Calculated properties

PBEsol predicts that Pt_6/c-TaN(100) (clean surface, distorted cubic substrate) (lowest form found, unreacted with the surface) (remark: the same calculation in r2SCAN+rVV10 missed its lab check; a soft, vacancy-free slab, unlike the real crystal) has an island binding energy per atom with respect to well-separated adatoms (> 0 if bound) of 0.82 eV, an adatom detachment energy (one atom, final state an isolated adatom) of 1.43 eV, a formation energy per atom relative to the bulk metal of 0.44 eV and a fragmentation energy into adsorbed clusters of 3 and 3 atoms of 1.65 eV.
HSE06+D3(BJ)//r²SCAN+rVV10 predicts that a 2-atom Au cluster on Si(111), with one H on each top Si atom (lowest form found, including any reaction with the surface) (remark: the same calculation in r2SCAN+rVV10 missed its lab check; it reacts with the surface, and a lower structure may well be missing) has an island binding energy per atom with respect to well-separated adatoms (> 0 if bound) of 1.49 eV and an average energy per atom needed to remove all atoms of the cluster from the surface to vacuum as free atoms of 2.39 eV.
r²SCAN+rVV10 gives a cluster of 4 Al atoms on graphene (lowest form found, unreacted with the surface) (remark: this method missed its lab check) an island binding energy per atom with respect to well-separated adatoms (> 0 if bound) of 0.74 eV, an adatom detachment energy (one atom, final state an isolated adatom) of 1.42 eV, a formation energy per atom relative to the bulk metal of 1.99 eV, an average energy per atom needed to remove all atoms of the cluster from the surface to vacuum as free atoms of 1.75 eV and a fragmentation energy into adsorbed clusters of 2 and 2 atoms of 2.48 eV.
PBEsol predicts that the TiN(100)-supported Sn_4 cluster (bare support) (lowest form found, unreacted with the surface) (remark: the same calculation in r2SCAN+rVV10 missed its lab check) has an island binding energy per atom with respect to well-separated adatoms (> 0 if bound) of 0.34 eV, an adatom detachment energy (one atom, final state an isolated adatom) of 0.57 eV and a fragmentation energy into adsorbed clusters of 2 and 2 atoms of 0.19 eV.